Calculated properties

rearranged form of amorphous Si3N4 with F and NH, one impact of a neutral 25 eV He atom, incident along the normal, aimed at a point 0.1 Å from the highest Si atom, on a line that passes 0.69 Å from F 0.6 Å above the top and 0.10 Å from Si 0.8 Å below the top, slab at 0 K
functional: r2SCAN molecular dynamics
remark: not checked against measurements; one trajectory, not a mean; a learned potential made the glass
reflected He kinetic energy: 11.02 eV
He energy retention on reflection: 44.1 %
exit angle of the scattered He from the surface normal: 62 degrees
angle through which the reflected He projectile is deflected from its original direction: 118 degrees

initially bare Si(100), with buckled dimers (p(2×2)), after adding 13.5 F per nm², one impact of a neutral 25 eV He atom, incident along the normal, aimed at a point 0.1 Å from the highest Si atom, on a line that passes 1.30 Å from F 0.8 Å above the top and 1.50 Å from F 0.6 Å above the top, slab at 0 K
functional: RPBE molecular dynamics
remark: not checked against measurements; the pseudopotentials make the closest collision's repulsion too low; one trajectory, not a mean
reflected He kinetic energy: 16.41 eV
He energy retention on reflection: 65.6 %